compound; case; functional; remark; 50 eV total electron ionisation (EI) cross-section [Å²]; 70 eV total electron ionisation (EI) cross-section [Å²]; 100 eV total electron ionisation (EI) cross-section [Å²]; 200 eV total electron ionisation (EI) cross-section [Å²]; 500 eV total electron ionisation (EI) cross-section [Å²]; 1000 eV total electron ionisation (EI) cross-section [Å²]
gaseous MnMe(CO); name: carbonyl(methyl)manganese; binary-encounter-Bethe (BEB) theory on G0W0 levels//ωB97X-D3(BJ); "not checked against measurements; a structure keeps a stray imaginary mode"; 9.91; 10.6; 10.6; 8.88; 5.53; 3.44
gaseous SiH2(NCMe); name: (acetonitrile)dihydridosilicon; binary-encounter-Bethe (BEB) theory on G0W0 levels//ωB97X-D3(BJ); not checked against measurements; 11.6; 11.8; 11.0; 8.38; 4.77; 2.86